## the reaction COOH* → COH* + O* on Ru(0001)
rev-vdW-DF2 results
transition-state O–C bond length for the bond being broken: 1.81 angstrom
TS imaginary mode frequency with a frozen slab (absolute value): 536 1/cm
q_Bader(ads) at the TS: -0.84 e
E_ZPE(TS) − E_ZPE(IS): -0.09 eV

## HCOO* → HCO* + O* on Mo(321)
rev-vdW-DF2 results
transition-state O–C bond length for the bond being broken: 1.73 angstrom
TS imaginary mode frequency with a frozen slab (absolute value): 337 1/cm
q_Bader(ads) at the TS: -1.53 e
E_ZPE(TS) − E_ZPE(IS): -0.09 eV

## CFO* → CF* + O* on W(110)
rev-vdW-DF2 results
transition-state O–C bond length for the bond being broken: 1.74 angstrom
TS imaginary mode frequency with a frozen slab (absolute value): 419 1/cm
q_Bader(ads) at the TS: -1.45 e
E_ZPE(TS) − E_ZPE(IS): -0.05 eV

## loss of one O atom from adsorbed CO₂ to the Al/Co-terminated CoAl(110) surface, leaving CO* and O*
rev-vdW-DF2 results
transition-state O–C bond length for the bond being broken: 1.64 angstrom
TS imaginary mode frequency with a frozen slab (absolute value): 312 1/cm
q_Bader(ads) at the TS: -1.25 e
E_ZPE(TS) − E_ZPE(IS): -0.03 eV